Calculated properties

Crystal & Space group & System & Method & Remark & Work function [eV] \\
\hline
Ca$_5$Sr$_3$ & #166 & (11-20) surface, 8.0 Å film & r2SCAN & - & 2.72 \\
Ti$_2$Sr$_3$O$_6$ & #139 & (101) surface, 3.8 Å film & AM05 & doubtful & 0.94 \\